Simulation summary

formula & space group & case & theory & remark & (001) out-of-plane strain [%] \\
\hline
MgCd2ZnTe4 & I-4 & -0.5% biaxial strain in the (001) plane & DFT-PBE & - & 0.620 \\
ordered Zr$_{0.5}$Ti$_{0.5}$O$_{2}$ & I-4m2 & -0.8% biaxial strain in the (001) plane & DFT-PBE & - & 1.090 \\
CuAgO$_{2}$ & C2/m & -3% biaxial strain in the (001) plane & DFT-PBE & doubtful: the result may have an error that comes from the set-up or the analysis & 5.951 \\
PtSnS$_{2}$Te$_{2}$ & P2/m & +1.5% biaxial strain in the (001) plane & DFT-PBEsol & - & -1.004 \\
Al$_{4}$Ni$_{3}$Pt & P4/mmm & +2.4% biaxial strain in the (001) plane & DFT-PBE & - & -3.787 \\
RbCuAlN2 & P-4m2 & +1% biaxial strain in the (001) plane & DFT-PBE & doubtful & -0.410 \\
Pt$_{7}$Co$_{6}$Fe & P4/mmm & -0.5% biaxial strain in the (001) plane & DFT-PBE & - & 0.544 \\
SnSiGe2 & I-42d & -3% biaxial strain in the (001) plane & DFT-PBEsol & - & 2.527 \\